| Crystal | Case | Method | Result |
|---|---|---|---|
| gaseous SiCl4 | name: silicon tetrachloride | ωB97M-V//ωB97X-D3(BJ) | contribution of chlorine 3p atomic orbitals to the molecular orbital that loses an electron on vertical ionization 100 %; RMS radius of the orbital vacated by vertical ionization 2.3 Å |
| gaseous GaCl3(py) | name: trichloro(pyridine)gallium | ωB97M-V//ωB97X-D3(BJ) | contribution of chlorine 3p atomic orbitals to the molecular orbital that loses an electron on vertical ionization 100 %; RMS radius of the orbital vacated by vertical ionization 2.3 Å |
| gaseous ZrCl4(OMe2) | name: tetrachloro(dimethyl ether)zirconium | ωB97M-V//ωB97X-D3(BJ) | contribution of chlorine 3p atomic orbitals to the molecular orbital that loses an electron on vertical ionization 98 %; RMS radius of the orbital vacated by vertical ionization 2.2 Å |
| gaseous RuCl2(CO)4 | name: tetracarbonyldichlororuthenium | ωB97M-V//ωB97X-D3(BJ) | contribution of chlorine 3p atomic orbitals to the molecular orbital that loses an electron on vertical ionization 62 %; contribution of ruthenium 4d atomic orbitals to the molecular orbital that loses an electron on vertical ionization 33 %; RMS radius of the orbital vacated by vertical ionization 2.0 Å |
| gaseous ZrCl2(OH)2 | name: dichlorodihydroxozirconium | ωB97M-V//ωB97X-D3(BJ) | contribution of chlorine 3p atomic orbitals to the molecular orbital that loses an electron on vertical ionization 94 %; contribution of oxygen 2p atomic orbitals to the molecular orbital that loses an electron on vertical ionization 5 %; RMS radius of the orbital vacated by vertical ionization 2.2 Å |
| gaseous NbCl5(CO) | name: carbonylpentachloroniobium | ωB97M-V//ωB97X-D3(BJ) | contribution of chlorine 3p atomic orbitals to the molecular orbital that loses an electron on vertical ionization 100 %; RMS radius of the orbital vacated by vertical ionization 2.4 Å |
| gaseous InCl3(PH3) | name: trichloro(phosphine)indium | ωB97M-V//ωB97X-D3(BJ) | contribution of chlorine 3p atomic orbitals to the molecular orbital that loses an electron on vertical ionization 68 %; contribution of phosphorus 3p atomic orbitals to the molecular orbital that loses an electron on vertical ionization 23 %; contribution of phosphorus 3s atomic orbitals to the molecular orbital that loses an electron on vertical ionization 5 %; RMS radius of the orbital vacated by vertical ionization 2.6 Å |
| gaseous BCl3(OH2) | name: aquatrichloroboron | ωB97M-V//ωB97X-D3(BJ) | contribution of chlorine 3p atomic orbitals to the molecular orbital that loses an electron on vertical ionization 100 %; RMS radius of the orbital vacated by vertical ionization 2.1 Å |